When a pair made of F incorporated on the O sublattice and a missing Si atom (F(O)–V(Si)) in quartz (silicon dioxide) (No. 154) (charge 0, spin 1/2, about C1 symmetry, nucleus: Si with 4 O at 1.61 to 1.62 Å, 3.29 Å from the atom with the most spin) is calculated with r2SCAN on HSE06 geometries, the ∫(ρ↑ − ρ↓) dV over the atom's Voronoi cell is 0.000 electrons.
We ran DFT (r2SCAN) on O migration by the interstitial mechanism in IrSi (Pnma) (at the highest saddle for diffusion in three dimensions, O next to 1 Si and 1 Ir, host Si displaced off the lattice sites) and found that its q_Bader(O) is -1.35 e and its O Bader volume is 10.2 Å³.
We ran DFT (PBEsol) on the band of the torsion of OH bonded to Hf (mixed with the Hf-O stretch of OH bonded to Hf; one mode per cell) at the reacting site before the step OH* + CF3COOH → O2CCF3* + H2O on HfO2(-111) (monoclinic, hydroxylated, terminal OH 2.3/nm², bridging OH 2.3/nm²) (computational cell 1.3 nm² in area) (remark: such values missed their lab check in r2SCAN+rVV10) and found that its ω_harm is 537 cm^-1.
We ran r2SCAN+rVV10//rev-vdW-DF2 on the reaction Ru(PF3)5(g) + 15 H2O(g) → Ru(s) + 15/2 O2(g) + 5 PH3(g) + 15 HF(g) (remark: this method missed its lab check, putting depositions too far uphill) and found that its ΔE_el for the reaction is 47.76 eV, its ΔG at 200 °C with each gas at 1 bar is 37.78 eV, its ΔG at 300 °C with each gas at 1 bar is 36.09 eV and its ΔG at 400 °C with each gas at 1 bar is 34.40 eV.